DFT results

Compound  Symmetry  Theory  Result
InNa2PS4  I-42m  SG4  enthalpy of formation -0.61 eV atom⁻¹
ordered KMg0.5Cd0.5P  P-4m2  r2SCAN  conduction-band effective mass 0.18 m₀